First-principles data

At the VASP (PBEsol, Makov-Payne) level, threefold vacancy beside Ti in HfO2 at Δμ(O) = −3 eV (remark: Fermi level 2 eV below the conduction edge) shows a ΔEf of 1.57 eV.